Computed values

Q: What does DFT-r2SCAN give for tetragonal MgNiSi (#139)?
A: The unscreened free-carrier plasma energy ħω_p is 5.24 eV, the minimum unscreened plasma energy over polarizations is 3.27 eV, the lowest volume plasmon energy Ep is 16.72 eV, the localised surface plasmon Q factor (−ε1/ε2) for 633 nm light is 0.29, the solar-weighted absorptance of an optically thick sample is 43 % and the VLT (10 nm film) is 39 %.